Computed values

| crystal | space group | system | method | remark | result | measured |
|---|---|---|---|---|---|---|
| NbSeBr | P63mc | - | HSE06 | - | theoretical E_g 1.24 eV | - |
| sodium chromium arsenide Na2CrAs | Cmcm | - | r²SCAN+rVV10 | - | maximum eigenvalue of the hole effective-mass tensor 1.57 mₑ; energy separation to the next band at the valence band maximum 0.39 eV; minimum CB to CB+1 separation ΔE_min around the CBM 0.43 eV; closest approach in energy of the top valence band to the next lower band around the VBM 0.24 eV | - |
| BaPbLuTaO6 | R3 | - | HSE06 | - | theoretical minimum direct band gap 5.19 eV | - |
| Ge2SiSe4 | Pc | - | r²SCAN | or more | maximum eigenvalue of the hole effective-mass tensor 50 mₑ | - |
| hexagonal diyttrium dioxide sulfide | P-3m1 | start: r²SCAN | GW (G₀W₀@r²SCAN) | - | theoretical E_g 4.85 eV | band gap 4.7 eV |
| intermetallic LiCaCd2 | Fm-3m | wavelength: 350, thickness: 10 | PBEsol, for the best-conducting or the mean polarisation | - | lowest plasmon excitation energy (polarization-averaged or polarized along the best-conducting direction) 8.20 eV | - |
| platinum tantalum selenide PtTa2Se6 | C2/m | - | r²SCAN+D4, from the Fermi surface | - | average plasma frequency 2.04 eV | - |
| TiO(SeO4) | P212121 | - | r²SCAN+rVV10 | - | formation enthalpy -1.78 eV/atom | - |
| CaZnNF | P4/nmm | - | HSE06 | - | volume 12.9 Å³/atom | - |
| half-Heusler MgNiBi | - | - | r²SCAN | - | r2SCAN square-wire resistivity ρ (w = 8 nm, T = 300 K) 20.8 μΩ cm | - |
| CsTa(PO4)2 | P21/m | gap: G0W0 | the Bethe-Salpeter equation (on r²SCAN's bands, from G0W0's gap) | - | theoretical first bright exciton energy (based on the G0W0 gap) 4.93 eV | - |
| BaTiSi2O7 | P4bm | - | r²SCAN, static, by perturbation theory | - | static Kurtz–Perry coefficient d_KP 4.74 pm/V; static SHG coefficient d for parallel polarizations in the optimal direction 7.67 pm/V | - |
| lithium beryllium fluoride LiBe2F5 | C2 | - | r²SCAN | - | volume 10.8 Å³/atom | - |
| sodium lithium beryllium fluoride NaLiBe2F6 | P43212 | - | r²SCAN | - | net magnetization 0.00 μ_B/atom | - |
| lithium barium aluminum antimonide LiBaAlSb2 | I-4m2 | - | r²SCAN | - | volume 28.2 Å³/atom | - |
| intermetallic NaPd2In | Cmmm | no spin | r²SCAN | - | volume 17.1 Å³/atom | - |
| LiMo3Se3 | Imma | - | r²SCAN+rVV10 | - | theoretical E_g 0.00 eV | - |
| Sc4H7 | P-43m | - | PBEsol | - | electrical resistivity of a square nanowire 8 nm wide at 300 K 50.3 μΩ cm; phonon-limited mass resistivity at 300 K 53.9 μΩ cm g/cm³ | - |
| KAsS2 | C2/c | - | HSE06 | - | theoretical minimum direct band gap 2.61 eV | - |
| calcium dioxide | Pa-3 | - | r²SCAN+rVV10 | - | net magnetization 0.00 μ_B/atom | - |
| cesium zirconium selenide Cs4Zr3Se14 | C2/c | - | HSE06 | - | theoretical E_g 2.31 eV | - |
| lithium mercury sulfide LiHgS | I4/mmm | - | vdW-DF-cx | - | density ρ 4.36 g/cm³; E_hull (compound itself excluded from the hull) 120 meV per atom | - |
| Ra2P2S6 | R-3m | - | r²SCAN+rVV10 | - | density ρ 4.56 g/cm³; E_hull (compound itself excluded from the hull) -53 meV per atom; cohesion energy 4.25 eV/atom | - |
| ZrTe2I2 | C2/m | - | r²SCAN+rVV10 | - | formation enthalpy -0.85 eV/atom | - |
| wurtzite LiF | P63mc | - | r²SCAN | - | incompressibility 58 GPa; elastic shear modulus 22 GPa; E-modulus 58 GPa | LiF (Fm-3m): shear modulus 45.8 GPa (300 K, sqrt(C44(C11-C12)/2) from single-crystal constants), Young's modulus 113 GPa (polycrystal, 298 K); LiF (rocksalt, Fm-3m): bulk modulus 67.1 GPa (293 K) |
| praseodymium oxyselenide | P-3m1 | - | r²SCAN | 4f levels left out | theoretical minimum direct band gap 3.14 eV | - |
| YPtAs | P63/mmc | - | HSE06, intrinsic part, bands filled at 300 K | - | spin Hall conductivity (HSE06) 110 ħ/e S/cm; unconventional spin Hall conductivity (HSE06, spin polarisation along the spin flow) 13 ħ/e S/cm | - |
| thallium tantalum sulfide Tl3TaS4 | I-43m | - | a calculation of effective masses (r²SCAN on HSE06's structure, without spin-orbit coupling) | - | average hole effective mass 1.30 mₑ; electron effective mass for density of states calculations 3.026 mₑ; electron effective mass in the lightest direction 1.173 mₑ; electron effective mass in the heaviest direction 1.173 mₑ; interband spacing to the next-higher band at the electron band edge 0.00 eV; density of states effective mass of holes m_dh 5.002 mₑ | - |
| MgTeO4 | Cmmm | temperature: 300 | Boltzmann equation in r²SCAN | - | Tr(κ_L)/3 at 300 K from DFT (r2SCAN) and the Boltzmann transport equation 29.92 W m-1 K-1 | - |
| intermetallic Li2MgPb | Fm-3m | - | r²SCAN | - | density ρ 5.27 g/cm³; E_hull (compound itself excluded from the hull) 33 meV per atom; cohesion energy 2.23 eV/atom; density of states at the Fermi level 0.22 per eV per atom | - |
| sodium mercury scandium oxide NaHg2ScO4 | P2/m | - | r²SCAN | - | mode-averaged longitudinal polar-optical phonon energy 60 meV; high-frequency dielectric constant ε_∞ used in the polaron model 4.62; static dielectric constant ε_0 in the Fröhlich polaron model 10.5 | - |
| CaHf(NH2)6 | P-1 | - | r²SCAN+rVV10 | - | volume 10.2 Å³/atom | - |